Simulation summary

rhombohedral Al6 Ga1 P7 (space group R3m) / DFT (LDA) / E_form: -0.61 eV per atom
orthorhombic Si6 Ta1 Ti2 (space group C222) / SCAN+rVV10 / E_form: -0.51 eV per atom
tetragonal Hf2 Ir1 Ta1 (space group P4/mmm) / optB88-vdW (remark: doubtful: it includes the strain energy of another functional's geometry) / E_form: -0.50 eV per atom
CsLiWO4 (space group I-4) / DFT-HSE06 / E_form: -2.29 eV per atom